| Crystal | Space group | System | Theory | Result |
|---|---|---|---|---|
| Rh3Ir3Ti2 | P-6m2 | - | r2SCAN | electronic DOS in a window of about ±0.4 eV centered on the Fermi energy 0.758 states/eV per atom |
| B2 MnNi | Pm-3m | substitutional W impurity at the Mn site, with 6.25% tungsten | PBEsol | electronic DOS in a window of about ±0.4 eV centered on the Fermi energy 0.961 states/eV per atom; near-EF spin polarization -29.34 %; net spin magnetization integrated over the cell 61.14 μ_B; largest local spin magnetic moment μ_spin 3.392 μ_B |
| Ti6Zr2Si7Ge | Cm | neutral Ti vacancy defect (site 4 of 5), cell size N_atoms = 32 | HSEsol | electronic DOS in a window of about ±0.4 eV centered on the Fermi energy 0.329 states/eV per atom |
| GaNiPdSc | F-43m | neutral antisite Ni on the Pd sublattice, cell size N_atoms = 32 | PBEsol | electronic DOS in a window of about ±0.4 eV centered on the Fermi energy 0.602 states/eV per atom |
| CuIr | Fddd | - | LDA | electronic DOS in a window of about ±0.4 eV centered on the Fermi energy 0.959 states/eV per atom |
| AlFe2Si | P4/mmm | - | SOGGA | electronic DOS in a window of about ±0.4 eV centered on the Fermi energy 0.858 states/eV per atom |
| Ga5MoSc2 | I4mm | neutral Sc vacancy defect, cell size N_atoms = 32 | HSE06 | electronic DOS in a window of about ±0.4 eV centered on the Fermi energy 0.270 states/eV per atom |
| Mo2TaZrS8 | P-6m2 | - | rev-vdW-DF2 | electronic DOS in a window of about ±0.4 eV centered on the Fermi energy 0.304 states/eV per atom |
| GaNb4C2 | R-3m | neutral antisite Ga on the C sublattice, cell size N_atoms = 28 | HSEsol | electronic DOS in a window of about ±0.4 eV centered on the Fermi energy 0.366 states/eV per atom |
| Mo3TaS7Te | P3m1 | neutral Ta self-interstitial, cell size N_atoms = 36 | rMS-RPBEl | electronic DOS in a window of about ±0.4 eV centered on the Fermi energy 0.225 states/eV per atom |
| Ag2BaBSe4 | I-42m | - | HSE06 | electronic DOS in a window of about ±0.4 eV centered on the Fermi energy 0.293 states/eV per atom |
| WZr2Si2 | P4/mbm | neutral Si vacancy defect, cell size N_atoms = 30 | HISS | electronic DOS in a window of about ±0.4 eV centered on the Fermi energy 0.318 states/eV per atom |